Simulation summary

We ran the study of adsorption in HSE06+D4 (starting from r2SCAN+rVV10's structures) on a (0001)-oriented Bi2GeS4 surface in R-3m, #166 (remark: at this coverage) and found that its ΔE_H* (HSE06+D4) is 0.99 eV.